r2SCAN gives Mo3Re [P4/mmm, tetragonal] a DOS within ~0.2 eV of EF of 0.798 states/eV per atom and an average Fermi velocity of 5.547 10⁵ m/s.